When Pb6S3SeTe2 in #12 is calculated with r2SCAN (remark: without LO-TO splitting), the highest-frequency Γ mode without LO–TO splitting is 185 cm-1.
We ran PET-MAD-S 1.6 (machine-learned potential) on ordered Sn0.5Ge0.25Si0.25 in #42 (remark: without LO-TO splitting) and found that its highest-frequency Γ mode without LO–TO splitting is 352 cm-1.